DFT results

When a (0 0 1) slab of tantalum niobium germanide (Ta2NbGe6) [C222] (13.6 Å thick) is calculated with DFT (r2SCAN) (remark: doubtful: it includes the strain energy of another functional's geometry), the γ_surf is 1.91 J m⁻².

When Bi_Mg (site 1 of 2) in Mg3H4O5 [P-3m1] (1/12 substitution) is calculated with r2SCAN+D3(BJ), the unit-cell parameter a is 3.150 angstrom, the cell length c is 12.07 angstrom and the relative change in mean atomic volume is 7.975 %.

We ran DFT (PBE) on a (1 0 0) slab of TaAs (tantalum arsenide) [I4_1md] (8.6 Å thick) (remark: doubtful: it includes the strain energy of another functional's geometry) and found that its γ_surf is 2.24 J m⁻².

We ran PBE+D3(BJ) on magnesium cadmium zinc sulfide (MgCdZn2S4) [P3m1] and found that its reciprocal of the direction-averaged inverse hole effective mass is 0.526 m0.